Computed values

Crystal, Symmetry, Case, Theory, Result
monoclinic Pd5Co2Fe3, C2/m, +1.6% equibiaxial strain in (100), WC, "near-Fermi-level density of states (DOS, window half-width ≈ 0.2 eV) 0.945 states/eV per atom; DOS spin polarization near EF -69.02 %; largest single-site spin moment (m_max) 3.066 μB"
Mo3Fe3Al2C2, P-4m2, at 4 GPa, DFT-PBE, "near-Fermi-level density of states (DOS, window half-width ≈ 0.2 eV) 0.803 states/eV per atom; DOS spin polarization near EF -19.17 %; largest single-site spin moment (m_max) 1.656 μB"
fcc tantalum metal, -, -, SCAN, "near-Fermi-level density of states (DOS, window half-width ≈ 0.2 eV) 1.129 states/eV per atom; mean Fermi speed 6.027 10⁵ m/s"
tetragonal PdCo3Fe4, P4/mmm, -, DFT-PBEsol, "near-Fermi-level density of states (DOS, window half-width ≈ 0.2 eV) 0.835 states/eV per atom; DOS spin polarization near EF -64.96 %; largest single-site spin moment (m_max) 2.865 μB"
orthorhombic NiFe3B4, Imm2, -, DFT-PBE, "near-Fermi-level density of states (DOS, window half-width ≈ 0.2 eV) 0.471 states/eV per atom; DOS spin polarization near EF -56.22 %; largest single-site spin moment (m_max) 1.489 μB"
TaWGe2Si2, C2, -, RPBE, "near-Fermi-level density of states (DOS, window half-width ≈ 0.2 eV) 0.386 states/eV per atom"
monoclinic PdPtSi2, P21/m, "uniaxial [001] strain of +2.4%, laterally clamped", DFT-PBE, "near-Fermi-level density of states (DOS, window half-width ≈ 0.2 eV) 0.273 states/eV per atom"
rhombohedral HfTiCN, R-3m, "uniaxial [11-20] strain of +2%, laterally clamped", DFT-PBE, "near-Fermi-level density of states (DOS, window half-width ≈ 0.2 eV) 0.321 states/eV per atom"